First-principles data

GaRhO3 (P6_3/mmc) / r2SCAN meta-GGA / crystallographic density D_x 7.05 g/cm^3 / cohesive energy E_c 4.86 eV per atom
Nd3AgSnS7 (P63), no spin / r2SCAN meta-GGA / crystallographic density D_x 5.30 g/cm^3